CoFe(010) surface (space group #11), slab thickness = 9.9 Å
functional: DFT (PBEsol)
mean distance to the nearest neighbour: 2.379 Å
distance between the film's outermost nuclei: 7.933 Å
shortest distance between two atoms: 2.352 Å

ordered TiTa<sub>0.5</sub>Nb<sub>0.5</sub>Ru<sub>2</sub> (space group #123), neutral Ti-on-Nb antisite, 32-atom host supercell
functional: DFT (PBEsol)
density of states within about 0.4 eV of the Fermi level: 0.722 states/eV per atom